{"compound": "ordered In0.5Ga0.5S0.25Se0.75", "space_group": "No. 156", "system": "+4.5% (0001) biaxial strain", "method": "PBE+D3(BJ)", "volume [A^3/atom]": 27.7}
{"compound": "LiO (lithium peroxide)", "space_group": "No. 131", "method": "MACE-MPA-0 (machine-learned potential)", "lowest zone-center optical phonon frequency (negative if imaginary) [cm^-1]": -547.5}